Computed values

Pt8Te (space group I4/mmm), (001) surface, 4.0 Å film | r²SCAN+SOC (remark: doubtful) | N(E) within ~0.2 eV of E$_{F}$: 1.240 states/eV per atom